First-principles data

aqueous etching of the Hf–O linkage of the cluster Hf(OH)₃-OTi(OH)₃, a model of doped or mixed HfO₂, by H₃PO₄, microsolvated by 3 extra waters, 1 mol/L etchant, metal binds the entering ligand first by ωB97M-V/SMD//B3LYP-D4 (remark: this method missed its lab check; the metal has fewer neighbors than in many solids, so may react far more easily than its film; the metal may hold too few waters; ωB97M-V's barriers on metals are below measured ones; forms with a further bridge, which can be much lower, were left out) → gas-phase electronic part of the Gibbs energy barrier at 25 °C 96.9 kJ/mol, continuum solvation part of the Gibbs energy barrier at 25 °C -47.4 kJ/mol, zero-point part of the Gibbs energy barrier at 25 °C 11.2 kJ/mol, thermal enthalpy part of the Gibbs energy barrier at 25 °C -6.6 kJ/mol, entropic (-TΔS) part of the Gibbs energy barrier at 25 °C 14.0 kJ/mol
NH₃-assisted oxidation by H₂O₂ in water of the Ge-Si bond in a GeH₂(OH)-SiH₃ cluster representing SiGe, microsolvated by 3 additional waters, 1 M etchant with its components preassociated, oxidation via a stepwise route by ωB97M-V/SMD//B3LYP-D4 (remark: this method missed its lab check; ωB97M-V's barriers for Ge and SiGe are far above those from measured etch rates) → gas-phase electronic part of the Gibbs energy barrier at 25 °C 27.3 kJ/mol, continuum solvation part of the Gibbs energy barrier at 25 °C -20.2 kJ/mol, zero-point part of the Gibbs energy barrier at 25 °C 7.2 kJ/mol, thermal enthalpy part of the Gibbs energy barrier at 25 °C -1.5 kJ/mol, entropic (-TΔS) part of the Gibbs energy barrier at 25 °C 57.4 kJ/mol
Si–Si scission by aqueous HF/H₃O⁺ in Si(SiH₃)₂F-SiH₃ (Si cluster model), 1 M pre-complexed etchant, +3 explicit H2O, associative route by ωB97M-V/SMD//B3LYP-D4 (remark: this method missed its lab check) → gas-phase electronic part of the Gibbs energy barrier at 25 °C 177.4 kJ/mol, continuum solvation part of the Gibbs energy barrier at 25 °C -114.0 kJ/mol, zero-point part of the Gibbs energy barrier at 25 °C 7.4 kJ/mol, thermal enthalpy part of the Gibbs energy barrier at 25 °C -0.8 kJ/mol, entropic (-TΔS) part of the Gibbs energy barrier at 25 °C 56.4 kJ/mol
Si–Ge oxidation by H₂O₂(aq) in SiGe modeled as the SiH₂(GeH₃)-GeH₃ cluster, 1 M etchant, +2 explicit H2O, multi-step oxidation by ωB97M-V/SMD//B3LYP-D4 (remark: this method missed its lab check; ωB97M-V's barriers for Ge and SiGe are far above those from measured etch rates) → gas-phase electronic part of the Gibbs energy barrier at 25 °C 139.7 kJ/mol, continuum solvation part of the Gibbs energy barrier at 25 °C -47.4 kJ/mol, zero-point part of the Gibbs energy barrier at 25 °C -8.4 kJ/mol, thermal enthalpy part of the Gibbs energy barrier at 25 °C 1.3 kJ/mol, entropic (-TΔS) part of the Gibbs energy barrier at 25 °C 44.8 kJ/mol
HF-induced splitting of Ga(OH)₂(H₂O)-AsH₂ (GaAs model cluster) at its Ga–As bond under aqueous conditions, microsolvated by 2 extra waters, 1 mol/L etchant, metal binds the entering ligand first by ωB97M-V/SMD//B3LYP-D4 (remark: this method missed its lab check; the metal has fewer neighbors than in many solids, so may react far more easily than its film; the metal may hold too few waters; ωB97M-V's barriers on metals are below measured ones) → gas-phase electronic part of the Gibbs energy barrier at 25 °C 122.3 kJ/mol, continuum solvation part of the Gibbs energy barrier at 25 °C -34.7 kJ/mol, zero-point part of the Gibbs energy barrier at 25 °C -12.6 kJ/mol, thermal enthalpy part of the Gibbs energy barrier at 25 °C -2.9 kJ/mol, entropic (-TΔS) part of the Gibbs energy barrier at 25 °C 6.9 kJ/mol
the aqueous cleavage of the Si-Si bond of Si(SiH3)F2-SiH3 (a cluster model of silicon) by HF2⁻, 2 further explicit waters, etchant at 1 mol/L, associative path by ωB97M-V/SMD//B3LYP-D4 (remark: this method missed its lab check) → gas-phase electronic part of the Gibbs energy barrier at 25 °C 73.7 kJ/mol, continuum solvation part of the Gibbs energy barrier at 25 °C -11.6 kJ/mol, zero-point part of the Gibbs energy barrier at 25 °C -5.6 kJ/mol, thermal enthalpy part of the Gibbs energy barrier at 25 °C -0.6 kJ/mol, entropic (-TΔS) part of the Gibbs energy barrier at 25 °C 2.9 kJ/mol
the aqueous cleavage of the Ge-Si bond of Ge(OH)2-Si on an edge of a ten-atom cage cut from silicon and capped with H, as on a (100) face, with Si elsewhere (a cluster model of SiGe) by water, 3 further explicit waters, in pure water, direct path with no adduct by ωB97M-V/SMD//B3LYP-D4 (remark: this method missed its lab check; rough, as its top isn't a saddle; ωB97M-V's barriers for Ge and SiGe are far above those from measured etch rates) → gas-phase electronic part of the Gibbs energy barrier at 25 °C 87.9 kJ/mol, continuum solvation part of the Gibbs energy barrier at 25 °C -12.1 kJ/mol, zero-point part of the Gibbs energy barrier at 25 °C 4.8 kJ/mol, thermal enthalpy part of the Gibbs energy barrier at 25 °C -4.4 kJ/mol, entropic (-TΔS) part of the Gibbs energy barrier at 25 °C 54.5 kJ/mol
cleavage of the Y–O bond by H₂O₂ (O–O bond retained) in water for the Y(OH)₂(H₂O)-OY(OH)₂(H₂O) cluster model of Y₂O₃, microsolvated by 3 extra waters, 1 mol/L etchant, metal binds the entering ligand first by ωB97M-V/SMD//B3LYP-D4 (remark: this method missed its lab check; the metal has fewer neighbors than in many solids, so may react far more easily than its film; the metal may hold too few waters; ωB97M-V's barriers on metals are below measured ones; forms with a further bridge, which can be much lower, were left out) → gas-phase electronic part of the Gibbs energy barrier at 25 °C 41.1 kJ/mol, continuum solvation part of the Gibbs energy barrier at 25 °C -4.5 kJ/mol, zero-point part of the Gibbs energy barrier at 25 °C 2.4 kJ/mol, thermal enthalpy part of the Gibbs energy barrier at 25 °C -6.3 kJ/mol, entropic (-TΔS) part of the Gibbs energy barrier at 25 °C 15.6 kJ/mol
HF-induced splitting of In(OH)₂(H₂O)-AsH₂ (InAs model cluster) at its In–As bond under aqueous conditions, microsolvated by 6 extra waters, 1 mol/L etchant, metal binds the entering ligand first by ωB97M-V/SMD//B3LYP-D4 (remark: this method missed its lab check; the metal has fewer neighbors than in many solids, so may react far more easily than its film; the metal may hold too few waters; ωB97M-V's barriers on metals are below measured ones) → gas-phase electronic part of the Gibbs energy barrier at 25 °C 133.5 kJ/mol, continuum solvation part of the Gibbs energy barrier at 25 °C -31.2 kJ/mol, zero-point part of the Gibbs energy barrier at 25 °C -13.8 kJ/mol, thermal enthalpy part of the Gibbs energy barrier at 25 °C -2.7 kJ/mol, entropic (-TΔS) part of the Gibbs energy barrier at 25 °C 6.6 kJ/mol
the aqueous cleavage of the Si-O bond of Si(OSiH3)2(CH3)-OSiH3 (a cluster model of a low-k organosilicate) by water (helped by acetic acid), 3 further explicit waters, etchant at 1 mol/L, associative path by ωB97M-V/SMD//B3LYP-D4 (remark: this method missed its lab check) → gas-phase electronic part of the Gibbs energy barrier at 25 °C 33.0 kJ/mol, continuum solvation part of the Gibbs energy barrier at 25 °C 8.0 kJ/mol, zero-point part of the Gibbs energy barrier at 25 °C -4.4 kJ/mol, thermal enthalpy part of the Gibbs energy barrier at 25 °C -3.1 kJ/mol, entropic (-TΔS) part of the Gibbs energy barrier at 25 °C 63.6 kJ/mol
Ge–O bond cleavage of the Ge(GeH₃)₃–OGeH₃ cluster (native GeOx model) by HF₂⁻ in water, plus 3 explicit H2O, etchant conc. 1 M, proceeding associatively by ωB97M-V/SMD//B3LYP-D4 (remark: this method missed its lab check) → gas-phase electronic part of the Gibbs energy barrier at 25 °C -37.9 kJ/mol, continuum solvation part of the Gibbs energy barrier at 25 °C 36.2 kJ/mol, zero-point part of the Gibbs energy barrier at 25 °C 6.7 kJ/mol, thermal enthalpy part of the Gibbs energy barrier at 25 °C 4.7 kJ/mol, entropic (-TΔS) part of the Gibbs energy barrier at 25 °C 47.2 kJ/mol
oxidative reaction of the ClO⁻ ion with the Ge–Ge linkage of GeH(GeH₃)₂–GeH₃ (a molecular model of germanium) in aqueous medium, extra explicit H2O: 3, etchant: 1 mol/L, mechanism: one-step oxidation by ωB97M-V/SMD//B3LYP-D4 (remark: this method missed its lab check; only the oxidant's O transfer was searched, and its Cl transfer may be much faster; ωB97M-V's barriers for Ge and SiGe are far above those from measured etch rates) → gas-phase electronic part of the Gibbs energy barrier at 25 °C -9.8 kJ/mol, continuum solvation part of the Gibbs energy barrier at 25 °C 66.1 kJ/mol, zero-point part of the Gibbs energy barrier at 25 °C 7.1 kJ/mol, thermal enthalpy part of the Gibbs energy barrier at 25 °C -1.1 kJ/mol, entropic (-TΔS) part of the Gibbs energy barrier at 25 °C 60.8 kJ/mol
breaking of the germanium-germanium bond in GeH₂(GeH₃)-GeH₃ (a molecular model of germanium) by the OH⁻ ion in water, explicit solvation by 6 extra waters, 1 molar etchant, direct channel, not via an adduct by ωB97M-V/SMD//B3LYP-D4 (remark: this method missed its lab check; ωB97M-V's barriers for Ge and SiGe are far above those from measured etch rates) → gas-phase electronic part of the Gibbs energy barrier at 25 °C 12.8 kJ/mol, continuum solvation part of the Gibbs energy barrier at 25 °C 50.9 kJ/mol, zero-point part of the Gibbs energy barrier at 25 °C -5.5 kJ/mol, thermal enthalpy part of the Gibbs energy barrier at 25 °C 1.4 kJ/mol, entropic (-TΔS) part of the Gibbs energy barrier at 25 °C 49.0 kJ/mol
acid hydrolysis of the Si-O bond in the Si(CH₂Cl)(CH₃)₂-OSiH₃ cluster model of a silylated oxide or low-k film by H₃O⁺ in aqueous solution, explicit solvation by 3 extra waters, 1 molar etchant, direct channel, not via an adduct by ωB97M-V/SMD//B3LYP-D4 (remark: this method missed its lab check; probably too high, as the hydronium must stay beside the bond) → gas-phase electronic part of the Gibbs energy barrier at 25 °C 41.9 kJ/mol, continuum solvation part of the Gibbs energy barrier at 25 °C 8.9 kJ/mol, zero-point part of the Gibbs energy barrier at 25 °C -1.5 kJ/mol, thermal enthalpy part of the Gibbs energy barrier at 25 °C 4.3 kJ/mol, entropic (-TΔS) part of the Gibbs energy barrier at 25 °C 43.3 kJ/mol
H₃PO₄-induced splitting of ScCl₂(H₂O)-OSc(OH)₂(H₂O) (Sc₂O₃ model cluster) at its Sc–O bond under aqueous conditions, microsolvated by 3 extra waters, 1 mol/L etchant, metal binds the entering ligand first by ωB97M-V/SMD//B3LYP-D4 (remark: this method missed its lab check; the metal has fewer neighbors than in many solids, so may react far more easily than its film; the metal may hold too few waters; ωB97M-V's barriers on metals are below measured ones; forms with a further bridge, which can be much lower, were left out) → gas-phase electronic part of the Gibbs energy barrier at 25 °C -8.9 kJ/mol, continuum solvation part of the Gibbs energy barrier at 25 °C 44.9 kJ/mol, zero-point part of the Gibbs energy barrier at 25 °C 5.5 kJ/mol, thermal enthalpy part of the Gibbs energy barrier at 25 °C -5.5 kJ/mol, entropic (-TΔS) part of the Gibbs energy barrier at 25 °C 10.2 kJ/mol